At the r²SCAN level, monoclinic As1 P1 Sc4 Te2 (P2/m) shows a L* value of 64, a colour parameter a* of 1, a b* of 1 and a CIELAB chroma C* of 1.